DFT results

formula; symmetry; system; theory; remark; net spin moment [μ_B/atom]; lab value
cubic Tl3U; Pm-3m; -; r2SCAN-L; -; 0.00; -
Sr3HfFe2O9; P4/mmm; -; HSE; -; 0.53; -
rhombohedral BFO; -; strained +3.6% in shear between [1-100] and [11-20]; r²SCAN; -; 0.00; BiFeO3 (perovskite): saturation moment per atom = 0.01 μB (in a saturating field, 5 K, weak ferromagnetism of canted antiferromagnet, epitaxial film, SQUID magnetometry)
monoclinic NiMg2SrF8; P2/m; uud spin arrangement; LDA+U; -; 0.06; -
MnFe2Al4; R-3m; at 20 GPa; AM05; doubtful; 0.31; -
Ti4NbCo5; P4/mmm; at 12 GPa; r²SCAN; doubtful; 0.41; -
cubic AgCo4Pd; F-43m; -; r²SCAN; -; 1.34; -
trigonal Sn2Co4Ru3; P-3m1; -; AM05+SOC; not the ground state; 0.33; -